In the lab, unstrained AlCo2Cr (Fm-3m) shows a saturation moment per atom of 0.325 μB (low temperature compared to Tc, SQUID magnetometry). At the rSCAN level, L21 AlCo2Cr (+2% biaxial (001) strain at constant perpendicular cell length) shows a net magnetization of 0.8 μB/atom. At the mBEEF level, AlMn2AgO4 (space group I-42m) (remark: not the ground state) shows a net magnetization of 1.2 μB/atom. According to HISS, stannite-type CoCu2SiS4 (remark: not the ground state) has a net magnetization of 0.4 μB/atom. At the r²SCAN+rVV10 level, SnNiF6 (space group R-3) (at 10 GPa) shows a net magnetization of 0.2 μB/atom. According to r²SCAN+rVV10, AcCuTeO6 (space group P312) (+1.2% shear strain between [11-20] and [0001]) has a net magnetization of 0.2 μB/atom. According to TASK, VTi3O6 (space group R3) has a net magnetization of 0.1 μB/atom. As measured, unstrained AlNi3 (L12, Pm-3m) has a saturation moment per atom of 0.0575 μB. According to WC, γ′-AlNi3 (uniaxial strain ∥ [001]: -1%) has a net magnetization of 0.1 μB/atom. According to DFT-PBEsol, Y3Co2Ga (space group P4/mmm) has a net magnetization of 0.2 μB/atom. According to PBEsol+SOC, GaMnO3 (space group P6_3/mmc) has a net magnetization of 0.8 μB/atom. According to DFT-PBEsol, CuAgAsO4 (space group I-4) (shear strain of +4.5% between the [100] and [001] directions) has a net magnetization of 0.1 μB/atom. According to DFT-r2SCAN, Cd2ZnMn6V3 (space group Cmmm) (remark: doubtful) has a net magnetization of 1.2 μB/atom. At the DFT-r2SCAN level, Mn3BeSe4 (space group Cm) shows a net magnetization of 0.0 μB/atom. At the r²SCAN+D4 level, CuSO4 (space group I-4) (on the lattice of AgSO4) shows a net magnetization of 0.2 μB/atom. At the DFT (LDA) level, KFeI4 (space group P-4) shows a net magnetization of 0.0 μB/atom. At the TM level, L10 PdMn (space group P4/mmm) (uniaxial strain ∥ [110]: -1.5%) shows a net magnetization of 0.0 μB/atom. At the AM05 level, FeMgF6 (space group R-3) shows a net magnetization of 0.2 μB/atom.